AgSnY in P6₃mc, r2SCAN structure | LAK | product ρλ of resistivity and mean free path (constant mean free path, along a): 67.1 ×10⁻¹⁶ Ω m² | product ρλ of resistivity and mean free path (constant mean free path, along c): 140 ×10⁻¹⁶ Ω m² | product ρλ of resistivity and mean free path (constant mean free path, from the conductivity's mean over directions): 81.1 ×10⁻¹⁶ Ω m²
In₂IrSr in Cmcm, r2SCAN structure, axes a < c < b | r2SCAN | product ρλ of resistivity and mean free path (constant mean free path, along a): 13.2 ×10⁻¹⁶ Ω m² | product ρλ of resistivity and mean free path (constant mean free path, along b): 34.8 ×10⁻¹⁶ Ω m² | product ρλ of resistivity and mean free path (constant mean free path, along c): 14.6 ×10⁻¹⁶ Ω m² | product ρλ of resistivity and mean free path (constant mean free path, from the conductivity's mean over directions): 17.4 ×10⁻¹⁶ Ω m²
ruthenium (Ru) | r2SCAN (remark: not checked against measurements) | product ρλ of resistivity and mean free path (constant mean free path, along a): 5.15 ×10⁻¹⁶ Ω m² | product ρλ of resistivity and mean free path (constant mean free path, along c): 3.80 ×10⁻¹⁶ Ω m² | product ρλ of resistivity and mean free path (constant mean free path, averaged over directions): 4.61 ×10⁻¹⁶ Ω m²
H₄HfV₂ in I4₁/a, r2SCAN structure | HSE06 | product ρλ of resistivity and mean free path (constant mean free path, along a): 13.5 ×10⁻¹⁶ Ω m² | product ρλ of resistivity and mean free path (constant mean free path, along c): 18.7 ×10⁻¹⁶ Ω m² | product ρλ of resistivity and mean free path (constant mean free path, from the conductivity's mean over directions): 14.9 ×10⁻¹⁶ Ω m²
gallium (Ga) in Cmcm, r2SCAN structure, axes a < c < b | r2SCAN (remark: the lattice has imaginary phonons at 295 K in one or more functionals) | product ρλ of resistivity and mean free path (constant mean free path, along a): 8.35 ×10⁻¹⁶ Ω m² | product ρλ of resistivity and mean free path (constant mean free path, along b): 8.19 ×10⁻¹⁶ Ω m² | product ρλ of resistivity and mean free path (constant mean free path, along c): 5.65 ×10⁻¹⁶ Ω m² | product ρλ of resistivity and mean free path (constant mean free path, from the conductivity's mean over directions): 7.16 ×10⁻¹⁶ Ω m²
LiLuSn in P6₃mc, r2SCAN structure | r2SCAN | product ρλ of resistivity and mean free path (constant mean free path, along a): 49.9 ×10⁻¹⁶ Ω m² | product ρλ of resistivity and mean free path (constant mean free path, along c): 59.8 ×10⁻¹⁶ Ω m² | product ρλ of resistivity and mean free path (constant mean free path, from the conductivity's mean over directions): 52.8 ×10⁻¹⁶ Ω m²
BaPtSn₃ in I4mm, r2SCAN structure | r2SCAN | product ρλ of resistivity and mean free path (constant mean free path, along a): 19.6 ×10⁻¹⁶ Ω m² | product ρλ of resistivity and mean free path (constant mean free path, along c): 25.8 ×10⁻¹⁶ Ω m² | product ρλ of resistivity and mean free path (constant mean free path, from the conductivity's mean over directions): 21.3 ×10⁻¹⁶ Ω m²
LiSr2Ge3 in Fmmm, r2SCAN structure, axes a < b < c | PBEsol | product ρλ of resistivity and mean free path (constant mean free path, along a): 40.4 ×10⁻¹⁶ Ω m² | product ρλ of resistivity and mean free path (constant mean free path, along b): 119 ×10⁻¹⁶ Ω m² | product ρλ of resistivity and mean free path (constant mean free path, along c): 87.8 ×10⁻¹⁶ Ω m² | product ρλ of resistivity and mean free path (constant mean free path, from the conductivity's mean over directions): 67.4 ×10⁻¹⁶ Ω m²
Li₃Sn₄Zn₂ in P6₃/mmc, r2SCAN structure | r²SCAN+SOC | product ρλ of resistivity and mean free path (constant mean free path, along a): 27.8 ×10⁻¹⁶ Ω m² | product ρλ of resistivity and mean free path (constant mean free path, along c): 63.8 ×10⁻¹⁶ Ω m² | product ρλ of resistivity and mean free path (constant mean free path, from the conductivity's mean over directions): 34.2 ×10⁻¹⁶ Ω m²
D022 vanadium trialuminide in I4/mmm, D022 structure | RPBE (remark: not checked against measurements) | product ρλ of resistivity and mean free path (constant mean free path, along a): 93.3 ×10⁻¹⁶ Ω m² | product ρλ of resistivity and mean free path (constant mean free path, along c): 55.6 ×10⁻¹⁶ Ω m² | product ρλ of resistivity and mean free path (constant mean free path, averaged over directions): 76.1 ×10⁻¹⁶ Ω m²
C₄Lu₄Ni₁₃ in Cmmm, r2SCAN structure, axes c < a < b | r²SCAN+SOC | product ρλ of resistivity and mean free path (constant mean free path, along a): 25.1 ×10⁻¹⁶ Ω m² | product ρλ of resistivity and mean free path (constant mean free path, along b): 24.8 ×10⁻¹⁶ Ω m² | product ρλ of resistivity and mean free path (constant mean free path, along c): 28.8 ×10⁻¹⁶ Ω m² | product ρλ of resistivity and mean free path (constant mean free path, from the conductivity's mean over directions): 26.1 ×10⁻¹⁶ Ω m²
L12 NbZn₃ | r²SCAN+SOC (remark: not checked against measurements) | product ρλ of resistivity and mean free path (constant mean free path): 15.0 ×10⁻¹⁶ Ω m²
L12 LuPd₃, r2SCAN structure | r2SCAN | product ρλ of resistivity and mean free path (constant mean free path): 13.5 ×10⁻¹⁶ Ω m²
Y3PbC in Pm-3m, r2SCAN structure | PBEsol | product ρλ of resistivity and mean free path (constant mean free path): 22.0 ×10⁻¹⁶ Ω m²
CuLuSn in P6₃mc, r2SCAN structure | LAK | product ρλ of resistivity and mean free path (constant mean free path, along a): 46.7 ×10⁻¹⁶ Ω m² | product ρλ of resistivity and mean free path (constant mean free path, along c): 110 ×10⁻¹⁶ Ω m² | product ρλ of resistivity and mean free path (constant mean free path, from the conductivity's mean over directions): 57.8 ×10⁻¹⁶ Ω m²
GeMgNi in Pnma, r2SCAN structure, axes b < a < c | LAK | product ρλ of resistivity and mean free path (constant mean free path, along a): 21.3 ×10⁻¹⁶ Ω m² | product ρλ of resistivity and mean free path (constant mean free path, along b): 10.1 ×10⁻¹⁶ Ω m² | product ρλ of resistivity and mean free path (constant mean free path, along c): 15.5 ×10⁻¹⁶ Ω m² | product ρλ of resistivity and mean free path (constant mean free path, from the conductivity's mean over directions): 14.3 ×10⁻¹⁶ Ω m²
L21 Ag₂InLa, r2SCAN structure | HSE06 (remark: the lattice has imaginary phonons at 295 K in one or more functionals) | product ρλ of resistivity and mean free path (constant mean free path): 20.1 ×10⁻¹⁶ Ω m²
LaCu2Ge2 in I4/mmm, r2SCAN structure | HSE06 | product ρλ of resistivity and mean free path (constant mean free path, along a): 17.2 ×10⁻¹⁶ Ω m² | product ρλ of resistivity and mean free path (constant mean free path, along c): 13.3 ×10⁻¹⁶ Ω m² | product ρλ of resistivity and mean free path (constant mean free path, from the conductivity's mean over directions): 15.7 ×10⁻¹⁶ Ω m²
La3Ga4Cl in I4/mcm, r2SCAN structure | r2SCAN | product ρλ of resistivity and mean free path (constant mean free path, along a): 39.4 ×10⁻¹⁶ Ω m² | product ρλ of resistivity and mean free path (constant mean free path, along c): 28.1 ×10⁻¹⁶ Ω m² | product ρλ of resistivity and mean free path (constant mean free path, from the conductivity's mean over directions): 34.8 ×10⁻¹⁶ Ω m²
CaPt₅ in P6/mmm, r2SCAN structure | r²SCAN+SOC | product ρλ of resistivity and mean free path (constant mean free path, along a): 16.5 ×10⁻¹⁶ Ω m² | product ρλ of resistivity and mean free path (constant mean free path, along c): 10.7 ×10⁻¹⁶ Ω m² | product ρλ of resistivity and mean free path (constant mean free path, from the conductivity's mean over directions): 14.0 ×10⁻¹⁶ Ω m²
Al2Ti in Cmmm, r2SCAN structure, axes a < c < b | HSE06 | product ρλ of resistivity and mean free path (constant mean free path, along a): 14.9 ×10⁻¹⁶ Ω m² | product ρλ of resistivity and mean free path (constant mean free path, along b): 19.2 ×10⁻¹⁶ Ω m² | product ρλ of resistivity and mean free path (constant mean free path, along c): 24.3 ×10⁻¹⁶ Ω m² | product ρλ of resistivity and mean free path (constant mean free path, from the conductivity's mean over directions): 18.7 ×10⁻¹⁶ Ω m²
Ir₄Sn₄Sr₃ in I-43m, r2SCAN structure | r²SCAN+SOC | product ρλ of resistivity and mean free path (constant mean free path): 34.7 ×10⁻¹⁶ Ω m²
Cu3Au-type Pd₃Sn, r2SCAN structure | r2SCAN | product ρλ of resistivity and mean free path (constant mean free path): 45.5 ×10⁻¹⁶ Ω m²
InNi₂Ti₂ in P4₂/mnm, r2SCAN structure | r2SCAN | product ρλ of resistivity and mean free path (constant mean free path, along a): 27.0 ×10⁻¹⁶ Ω m² | product ρλ of resistivity and mean free path (constant mean free path, along c): 8.90 ×10⁻¹⁶ Ω m² | product ρλ of resistivity and mean free path (constant mean free path, from the conductivity's mean over directions): 16.1 ×10⁻¹⁶ Ω m²
Li2MgPb in Fm-3m, r2SCAN structure | LAK | product ρλ of resistivity and mean free path (constant mean free path): 17.7 ×10⁻¹⁶ Ω m²
L21 AlNi₂Sc | r2SCAN (remark: not checked against measurements) | product ρλ of resistivity and mean free path (constant mean free path): 8.97 ×10⁻¹⁶ Ω m²
AlB2-type scandium diboride | r²SCAN+SOC (remark: not checked against measurements) | product ρλ of resistivity and mean free path (constant mean free path, along a): 9.98 ×10⁻¹⁶ Ω m² | product ρλ of resistivity and mean free path (constant mean free path, along c): 12.1 ×10⁻¹⁶ Ω m² | product ρλ of resistivity and mean free path (constant mean free path, averaged over directions): 10.6 ×10⁻¹⁶ Ω m²
strontium digallide (SrGa₂) in P6/mmm, r2SCAN structure | r²SCAN+SOC | product ρλ of resistivity and mean free path (constant mean free path, along a): 17.3 ×10⁻¹⁶ Ω m² | product ρλ of resistivity and mean free path (constant mean free path, along c): 39.4 ×10⁻¹⁶ Ω m² | product ρλ of resistivity and mean free path (constant mean free path, from the conductivity's mean over directions): 21.3 ×10⁻¹⁶ Ω m²
HfOs2 in P63/mmc, r2SCAN structure | LAK | product ρλ of resistivity and mean free path (constant mean free path, along a): 20.5 ×10⁻¹⁶ Ω m² | product ρλ of resistivity and mean free path (constant mean free path, along c): 10.5 ×10⁻¹⁶ Ω m² | product ρλ of resistivity and mean free path (constant mean free path, from the conductivity's mean over directions): 15.6 ×10⁻¹⁶ Ω m²
L12 Au₃Cu, r2SCAN structure | r²SCAN+SOC | product ρλ of resistivity and mean free path (constant mean free path): 11.1 ×10⁻¹⁶ Ω m²
beta-brass (CuZn), r2SCAN structure | HSE06 | product ρλ of resistivity and mean free path (constant mean free path): 7.11 ×10⁻¹⁶ Ω m²
PdScSi in Pnma, r2SCAN structure, axes b < a < c | HSE06 | product ρλ of resistivity and mean free path (constant mean free path, along a): 34.2 ×10⁻¹⁶ Ω m² | product ρλ of resistivity and mean free path (constant mean free path, along b): 9.63 ×10⁻¹⁶ Ω m² | product ρλ of resistivity and mean free path (constant mean free path, along c): 43.6 ×10⁻¹⁶ Ω m² | product ρλ of resistivity and mean free path (constant mean free path, from the conductivity's mean over directions): 19.2 ×10⁻¹⁶ Ω m²